Simulation summary

* Ti3Cu4Si4 (No. 71): r²SCAN elastic constant (C11) 262 GPa, elastic constant (C12) 108 GPa, elastic constant (C13) 96.6 GPa, elastic constant (C22) 241 GPa, elastic constant (C23) 95.5 GPa, elastic constant (C33) 293 GPa
* CaHfN2 (No. 166): r²SCAN electron mass (in the ab plane) 0.30 m_e, electron mass (along c) 0.32 m_e
* BaSrTeS (No. 160): HSE calculated band gap 2.33 eV
* Ti2Ni2GaBi (I-42d): r²SCAN bulk modulus 131 GPa
* Y3RuAl3Ge2 (No. 189): r²SCAN volume 19.8 Å³/atom
* La2(SeO3)3 (lanthanum(III) selenite) (No. 62): r²SCAN electron mass (along b) 1.7 m_e, electron mass (along c) 2.5 m_e, electron mass (along a) 21 m_e
* MgFeVMo3O14 (No. 4): r2SCAN+U shear modulus 27.4 GPa, Young's modulus 71.2 GPa, Poisson ratio 0.30, density 3.62 g/cm³, hydrostatic bulk modulus 52.9 GPa, universal anisotropy index 0.99
* Ag3Bi3AlS8 (R-3m): r²SCAN reflectance (450 nm) 48 %, reflectance (550 nm) 42 %, reflectance (633 nm) 38 %, reflectance (650 nm) 37 %
* ScTaFeRu (P4mm): r²SCAN electrons per atom (filled shells, Sc 3d) 1.9, band centre from the Fermi level (filled shells, Sc 3d) -2.04 eV, electrons per atom (filled shells, Ta 5d) 3.9, band centre from the Fermi level (filled shells, Ta 5d) -3.05 eV, electrons per atom (filled shells, Fe 3d) 6.9, band centre from the Fermi level (filled shells, Fe 3d) -1.71 eV
* RaZnCm2S5 (No. 140): r²SCAN mean Bader charge (Ra) 1.55 e, mean Bader charge (Zn) 0.93 e, mean Bader charge (Cm) 1.86 e, mean Bader charge (S) -1.24 e
* PrMnGeO5 (No. 2): HSE (remark: 4f levels left out) calculated least direct gap 3.07 eV
* MgPt2In (Pmm2): r²SCAN field gradient Vzz (Mg) -0.15 ×10²¹ V/m², field gradient's asymmetry (Mg) 0.49, quadrupole coupling size (Mg) 0.730 MHz, highest NQR line (Mg) 0.210 MHz, field gradient Vzz (In) 5.73 ×10²¹ V/m², field gradient's asymmetry (In) 0.02